Calculations on beta-arsenic telluride (temperature: 600, doping: 20) with r2SCAN yield an electron conductivity effective mass m*c (n = 10²⁰ cm⁻³, T = 600 K) of 0.18 mₑ, an n-type Nv*K* at 600 K and a carrier density of 10²⁰ cm⁻³ of 11.0, a conductivity effective mass at a hole concentration of 10²⁰ cm⁻³ and 600 K of 0.19 mₑ, a Fermi surface complexity factor at 600 K for a hole concentration of 10²⁰ cm⁻³ of 10.3 and a maximum p-type power factor along the best axis at 600 K (τ = 10 fs) of 68.5 μW/(cm K²). With r2SCAN, we obtain for SmH3 (samarium trihydride) (I4/mmm) (temperature: 600, doping: 20) an electron conductivity effective mass m*c (n = 10²⁰ cm⁻³, T = 600 K) of 0.24 mₑ, an n-type Nv*K* at 600 K and a carrier density of 10²⁰ cm⁻³ of 10.1, a maximum n-type power factor along the best axis at 600 K (τ = 10 fs) of 89.4 μW/(cm K²), a conductivity effective mass at a hole concentration of 10²⁰ cm⁻³ and 600 K of 0.56 mₑ, a Fermi surface complexity factor at 600 K for a hole concentration of 10²⁰ cm⁻³ of 3.2 and a maximum p-type power factor along the best axis at 600 K (τ = 10 fs) of 43.4 μW/(cm K²). Calculations on Cu2ZnGeTe4 (Pmm2) (temperature: 600, doping: 20) with r2SCAN yield an electron conductivity effective mass m*c (n = 10²⁰ cm⁻³, T = 600 K) of 0.39 mₑ, an n-type Nv*K* at 600 K and a carrier density of 10²⁰ cm⁻³ of 2.6, a conductivity effective mass at a hole concentration of 10²⁰ cm⁻³ and 600 K of 0.60 mₑ, a Fermi surface complexity factor at 600 K for a hole concentration of 10²⁰ cm⁻³ of 1.4 and a two-signed thermoelectric power at T = 600 K of 19 μV/K. Calculations on NaCdSb (Pnma) (temperature: 600, doping: 20) with r2SCAN yield an electron conductivity effective mass m*c (n = 10²⁰ cm⁻³, T = 600 K) of 0.22 mₑ, an n-type Nv*K* at 600 K and a carrier density of 10²⁰ cm⁻³ of 3.0, a maximum n-type power factor along the best axis at 600 K (τ = 10 fs) of 27.3 μW/(cm K²), a conductivity effective mass at a hole concentration of 10²⁰ cm⁻³ and 600 K of 0.63 mₑ, a Fermi surface complexity factor at 600 K for a hole concentration of 10²⁰ cm⁻³ of 1.4 and a maximum p-type power factor along the best axis at 600 K (τ = 10 fs) of 14.4 μW/(cm K²).